Calculated properties

| formula | space group | case | method | remark | bulk modulus [GPa] |
|---|---|---|---|---|---|
| InN2Sc | P-3m1, trigonal | - | r²SCAN+rVV10 | - | 162 |
| TiCo7 | P-6m2 | - | DFT (r2SCAN) | doubtful | 206 |
| Ag4Al | R-3m, rhombohedral | - | MACE-MPA-0 (machine-learned potential) | - | 79 |
| BaGaLiPd | R3m, rhombohedral | - | SevenNet-0 (machine-learned potential) | - | 39 |
| IrRbS2 | P-3m1, trigonal | - | DFT (r2SCAN) | - | 78 |
| Co4Cr3Fe | P21/m, monoclinic | - | PET-OMat-S (machine-learned potential) | - | 201 |
| HfMo3N6W2 | P3m1, trigonal | - | MACE-MPA-0 (machine-learned potential) | - | 369 |
| CsKLiSb | P21/m | on the lattice of CsRbLiSb | PET-MAD-S 1.6+D3(BJ) (machine-learned potential) | - | 11 |